Computed values

| Formula | Case | Theory | Remark | Result |
|---|---|---|---|---|
| H-terminated Si(111) (one H per surface Si atom) | etch step (*Si)3Si• + CH3F(g) → (*Si)3SiF + CH3(g) (the dangling bond taking F from CH3F), cell area 1.15 nm² | transition-state theory on r2SCAN+rVV10 | this method missed its lab check on barriers; semilocal DFT tends to lower or remove radicals' barriers | base-10 logarithm of the reaction rate in s⁻¹ per unoccupied site, starting from the gaseous reactant at 1 Torr and 25 °C -5.4; base-10 logarithm of the reaction rate in s⁻¹ per unoccupied site, starting from the gaseous reactant at 1 Torr and 250 °C -1.2; base-10 logarithm of the reaction rate in s⁻¹ per unoccupied site, starting from the gaseous reactant at 1 Torr and 600 °C 1.4; log₁₀[k(25 °C)/s⁻¹] for reaction from the adsorbed complex 1.5; log₁₀[k(250 °C)/s⁻¹] for reaction from the adsorbed complex 6.4 |
| H-terminated Si(001)-(2×1) except at the reaction site | reaction SiCl4(g) → SiCl3* + Cl* (dissociative adsorption; SiCl3 goes to the Ge atom and Cl to the Si atom) at neighbouring atoms of two dimers in one row (bare Si and bare Ge), 2.36 nm² supercell | transition-state theory on r2SCAN+rVV10 | this method missed its lab check on barriers | log₁₀ of the rate of crossing the barrier from the gas, per free site, in s⁻¹, at p = 1 Torr and T = 400 °C 0.8; log₁₀ of the rate of crossing the barrier from the gas, per free site, in s⁻¹, at p = 1 Torr and T = 600 °C 1.1; log₁₀ of the rate of crossing the barrier from the gas, per free site, in s⁻¹, at p = 1 Torr and T = 800 °C 1.3; log₁₀ of the rate of crossing the barrier from the gas, per free site, in s⁻¹, at p = 1 Torr and T = 1000 °C 1.5; lg(k/s⁻¹), adsorbed state → TS, at 400 °C 9.4; lg(k/s⁻¹), adsorbed state → TS, at 600 °C 10.1 |
| a-SiO2 surface with OH coverage of 4.1 nm⁻² | etch step (*O)2SiCl2 + HF(g) → (*O)SiCl2F + *OH (HF breaking the Si-O back bond; once the site has reacted with 1 HCl), Si site with initial bond lengths Si-O 1.60, 1.61 Å and Si-Cl 2.02, 2.04 Å, breaking the 1.61 Å bond, 1.45 nm² cell | transition-state theory on HSE06-D3(BJ)//r2SCAN+rVV10 | r2SCAN+rVV10 missed its lab check on barriers; one patch of a glass that a learned potential made; one site of one small amorphous model; the surface is metastable, as it has a lower form | base-10 logarithm of the reaction rate in s⁻¹ per unoccupied site, starting from the gaseous reactant at 1 Torr and 25 °C -12.4; base-10 logarithm of the reaction rate in s⁻¹ per unoccupied site, starting from the gaseous reactant at 1 Torr and 250 °C -6.2; base-10 logarithm of the reaction rate in s⁻¹ per unoccupied site, starting from the gaseous reactant at 1 Torr and 600 °C -2.7; log₁₀[k(25 °C)/s⁻¹] for reaction from the adsorbed complex -12.3; log₁₀[k(250 °C)/s⁻¹] for reaction from the adsorbed complex -1.9; log₁₀[k(600 °C)/s⁻¹] for reaction from the adsorbed complex 3.7 |
| AlF3 in the amorphous phase | ligand transfer F* + SiCl2(CH3)2 → Cl* + SiFCl(CH3)2, which hands Cl to a top Al atom (originally bonded to 5 F), 1.39 nm² supercell | transition-state theory on RPBE//r2SCAN+rVV10 | r2SCAN+rVV10 missed its lab check on barriers; a higher saddle may lie on the way; one site of one small amorphous model; the barrier may be largely the molecule's release from another site | log10 of the rate per vacant site in s⁻¹ for barrier crossing from the gas phase, 1 Torr and 150 °C -13.1; log10 of the rate per vacant site in s⁻¹ for barrier crossing from the gas phase, 1 Torr and 250 °C -10.6; log10 of the rate per vacant site in s⁻¹ for barrier crossing from the gas phase, 1 Torr and 350 °C -8.8; log10 of the rate coefficient in s⁻¹ for crossing the activation barrier from the adsorbed state, 150 °C -2.5; log10 of the rate coefficient in s⁻¹ for crossing the activation barrier from the adsorbed state, 250 °C 0.3; log10 of the rate coefficient in s⁻¹ for crossing the activation barrier from the adsorbed state, 350 °C 2.1 |
| OH-terminated α-Al2O3(0001) with a bridging-OH coverage of 15.3 per nm² | reaction O-AlMeCl* + H2O → O-AlCl(OH)* + CH4 (co-reactant's ligand exchange; following O-H* + AlMe2Cl → O-AlMeCl* + CH4; the grafted Al is bonded to one O and two OH of the surface), 1.37 nm² supercell | transition-state theory on r2SCAN+rVV10 | this method missed its lab check on barriers | log₁₀ of the rate of crossing the barrier from the gas, per free site, in s⁻¹, at p = 1 Torr and T = 100 °C 2.4; log₁₀ of the rate of crossing the barrier from the gas, per free site, in s⁻¹, at p = 1 Torr and T = 200 °C 2.3; log₁₀ of the rate of crossing the barrier from the gas, per free site, in s⁻¹, at p = 1 Torr and T = 300 °C 2.2; log₁₀ of the rate of crossing the barrier from the gas, per free site, in s⁻¹, at p = 1 Torr and T = 400 °C 2.2; lg(k/s⁻¹), adsorbed state → TS, at 100 °C 4.6; lg(k/s⁻¹), adsorbed state → TS, at 200 °C 6.1 |
| β-Si3N4(0001) with 6.0 NH2 and 6.0 NH per nm² | reaction N-H* + SiH2I2 → N-SiHI2* + H2 (first ligand exchange), 1.50 nm² cell | transition-state theory on HSE06-D3(BJ)//r2SCAN+rVV10 with a ωB97M-V cluster correction | r2SCAN+rVV10 missed its lab check on barriers | base-10 logarithm of the forward reaction rate (s⁻¹ per vacant site) for the gaseous reactant at 1 Torr and 100 °C -10.7; base-10 logarithm of the forward reaction rate (s⁻¹ per vacant site) for the gaseous reactant at 1 Torr and 200 °C -8.5; base-10 logarithm of the forward reaction rate (s⁻¹ per vacant site) for the gaseous reactant at 1 Torr and 300 °C -7.0; base-10 logarithm of the forward reaction rate (s⁻¹ per vacant site) for the gaseous reactant at 1 Torr and 400 °C -5.9; log10(k_f/s⁻¹) at 100 °C starting from the adsorbed pre-reaction complex -7.1; log10(k_f/s⁻¹) at 200 °C starting from the adsorbed pre-reaction complex -2.9 |
| hydroxylated HfO2 (monoclinic) (-111), 2.3 terminal + 2.3 bridging OH/nm^2 | reaction O-Hf(C5H5)(NMe2)2* + H2O → O-Hf(C5H5)(NMe2)(OH)* + HNMe2 (co-reactant's ligand exchange; following O-H* + HfCp(NMe2)3 → O-Hf(C5H5)(NMe2)2* + HNMe2; the grafted Hf is bonded to two O of the surface), 1.31 nm² supercell | transition-state theory on HSE06-D3(BJ)//r2SCAN+rVV10 | r2SCAN+rVV10 missed its lab check on barriers; a higher saddle may lie on the way; the barrier may be largely the molecule's release from another site | log₁₀ of the rate of crossing the barrier from the gas, per free site, in s⁻¹, at p = 1 Torr and T = 300 °C -6.4; log₁₀ of the rate of crossing the barrier from the gas, per free site, in s⁻¹, at p = 1 Torr and T = 400 °C -5.2; lg(k/s⁻¹), adsorbed state → TS, at 100 °C -15.1; lg(k/s⁻¹), adsorbed state → TS, at 200 °C -9.2; lg(k/s⁻¹), adsorbed state → TS, at 300 °C -5.4; lg(k/s⁻¹), adsorbed state → TS, at 400 °C -2.7 |
| otherwise H-covered Si(001)-2×1, with one C atom just under the site | reaction Ge2H6(g) → GeH3* + GeH3* (dissociative adsorption) at the two atoms of one dimer (bare Si and bare Si), 2.36 nm² cell | transition-state theory on r2SCAN+rVV10 | this method missed its lab check on barriers; a lower path may exist | log₁₀ of the rate of crossing the barrier from the gas, per free site, in s⁻¹, at p = 1 Torr and T = 400 °C -1.5; log₁₀ of the rate of crossing the barrier from the gas, per free site, in s⁻¹, at p = 1 Torr and T = 600 °C -0.8; log₁₀ of the rate of crossing the barrier from the gas, per free site, in s⁻¹, at p = 1 Torr and T = 800 °C -0.4; log₁₀ of the rate of crossing the barrier from the gas, per free site, in s⁻¹, at p = 1 Torr and T = 1000 °C 0.0; lg(k/s⁻¹), adsorbed state → TS, at 400 °C 5.8; lg(k/s⁻¹), adsorbed state → TS, at 600 °C 7.2 |